Simulation summary

Ga2BaGeO6 (R3, No. 146), ordered, space group R3, 33% unlike pairs by WC (remark: doubtful: it includes the strain energy of another functional's geometry) → relative energy vs. the R-3 ordering with 67% heteroatomic pairs 82.59 meV per atom
GaInSc2O6 (R3, No. 146), ordered, space group R3, 67% unlike pairs by B3LYP (remark: doubtful: it includes the strain energy of another functional's geometry) → relative energy vs. the R-3 ordering with 67% heteroatomic pairs -7.668 meV per atom
Ag2TeCl6 (R-3, No. 148), ordered, space group R-3, 33% unlike pairs by HSE06+D3(BJ) (remark: doubtful: it includes the strain energy of another functional's geometry) → relative energy vs. the R-3 ordering with 67% heteroatomic pairs 15.05 meV per atom
TiAl2BaO6 (R-3, No. 148), ordered, space group R-3, 33% unlike pairs by rigid-ion Morse (force field) → relative energy vs. the R-3 ordering with 67% heteroatomic pairs 128.0 meV per atom
TiSn2Te6 (R-3), R3 order with 33% unlike pairs by PET-OMat-S (machine-learned potential) (remark: doubtful: it includes the strain energy of another functional's geometry) → relative energy vs. the R-3 ordering with 67% heteroatomic pairs 8.993 meV per atom